Simulation summary

With r²SCAN, we obtain for the (20-21) surface of Ti3Al in P63/mmc a surface energy of 2.1 J/m2.